r2SCAN+SOC predicts that As1 Ga5 P4 (I-4m2, tetragonal) (remark: doubtful) has an electron effective mass of 0.32 electron masses. DFT (PBEsol) gives Hf1 O6 Sc2 Sr1 (R-3, rhombohedral) an electron effective mass of 1.35 electron masses. DFT-LDA gives As1 Ga5 N1 P3 (Imm2, orthorhombic) an electron effective mass of 0.07 electron masses. DFT (PBEsol) gives As1 Au1 Ba2 (R3m, rhombohedral) an electron effective mass of 0.37 electron masses. DFT (PBEsol) gives Ba3 In4 O9 (R3, rhombohedral) an electron effective mass of 0.27 electron masses. DFT (PBEsol) predicts that Hf1 O3 Sn1 (R3m, rhombohedral) has an electron effective mass of 0.38 electron masses. DFT (PBEsol) gives Br1 Ca1 Cl5 Mg1 Tl2 (P1, triclinic) (remark: doubtful) an electron effective mass of 0.45 electron masses. SCAN gives Ag1 Al2 Cu1 Te4 (I-42m, tetragonal) an electron effective mass of 0.12 electron masses. GAM gives Al6 As1 P3 Sb2 (P3m1, trigonal) (remark: doubtful) an electron effective mass of 0.23 electron masses. DFT (r2SCAN) gives Ca1 S3 Sn2 (P-3m1, trigonal) an electron effective mass of 0.24 electron masses. DFT (r2SCAN) predicts that Ba2 Ge1 O6 Sn1 (P21, monoclinic) has an electron effective mass of 0.45 electron masses. r2SCAN+rVV10 predicts that In3GaAlN5 (R3m) has an electron effective mass of 0.08 electron masses. rev-vdW-DF2 gives As4 Cd1 Mg1 Si2 (I-4, tetragonal) an electron effective mass of 0.10 electron masses. DFT (PBEsol) predicts that F1 K1 O4 S1 Zn1 (C2/c, monoclinic) has an electron effective mass of 0.54 electron masses. DFT-LDA gives Al3 In1 P3 Sb1 (Pmm2, orthorhombic) (remark: doubtful) an electron effective mass of 0.29 electron masses. DFT (r2SCAN) gives H4 K4 Pd1 Pt1 (Cmmm, orthorhombic) an electron effective mass of 0.36 electron masses.